## Au6In2Sb (#164)
r2SCAN meta-GGA results
nearest-neighbour spacing d(Au–Au): 2.85 Å
shortest Au–Sb distance: 2.85 Å
shortest Au–In distance: 2.86 Å

## Al3CuLa2Pd4 (#115)
r2SCAN meta-GGA results
intraband plasma frequency: 4.39 eV
rms electron group velocity at EF: 4.91 ×10⁵ m/s
interconnect figure of merit ρλ: 13.0 ×10⁻¹⁶ Ω m²
minimum plasma frequency: 3.03 eV
ωp,max: 4.93 eV
best-axis ρλ: 10.1 ×10⁻¹⁶ Ω m²

## CrRb3S6Sc2 (#12)
r²SCAN shifted to the HSE06 gap results
refractive index extrapolated to infinite wavelength: 2.33
ion-clamped dielectric constant: 5.43
589 nm refractive index: 2.51
double refraction at long wavelengths: 0.160
birefringence at 589 nm: 0.244
Abbe no.: 7.8

## La4SrTe5 (#139)
r²SCAN+rVV10 results
shortest La–Te distance: 3.21 Å
shortest Sr–Te distance: 3.24 Å